Computed values

r2SCAN+rVV10 run on H-terminated 4H-SiC(0001) (one H per top Si) with 9.2 H per nm² replaced by Br, 0.98 nm² surface cell (remark: a rebuilt layer, which a real surface needn't reach; on the hexagonally stacked one of this polytype's two terraces) finished: mean Bader charge before the modification (surface Si bonded to 1 Br of the added atoms) = 2.87 e, mean Bader charge after the modification (surface Si bonded to 1 Br of the added atoms) = 2.85 e, mean length of the intact back bonds to C before the modification (surface Si bonded to 1 Br of the added atoms) = 1.879 Å, mean length of the intact back bonds to C after the modification (surface Si bonded to 1 Br of the added atoms) = 1.877 Å